Computed values

crystal & symmetry & theory & maximum phonon energy ħω_max (r²SCAN) [cm-1] & DFT (r2SCAN) frequency of the lowest-lying period-doubling lattice mode (imaginary taken as negative) [cm-1] & ω$_{upper}$/ω$_{lower}$ of the lowest phonon gap (r2SCAN, 1 if none) & single-axis r.m.s. atomic displacement √⟨u²⟩ of Ge at T = 0 K (r2SCAN meta-GGA) [Å] & average vibrational frequency of Ge (r2SCAN) [cm-1] & Ge-sublattice mean force constant at the r2SCAN level [N/m] \\
\hline
Ni$_{19}$Ge$_{12}$ & C2, monoclinic & r2SCAN, harmonic & 326 & 34 & 1 & 0.041 & 173 & 151 \\